DFT results

Cd6O20TeTi6 (No. 1); r2SCAN; formation energy -2.3 eV per atom
CrF6LiRb2 (No. 225); r²SCAN+U (remark: the magnetic order is undecided); largest atomic moment 2.42 μB; magnetisation 0.26 T; lead of parallel spins over the best other order 0.0 meV per magnetic atom